DFT results

## K3H5P4O14 (C2/c)
HSE06 results
calculated least direct gap: 7.39 eV
calculated band gap with spin-orbit coupling: 7.35 eV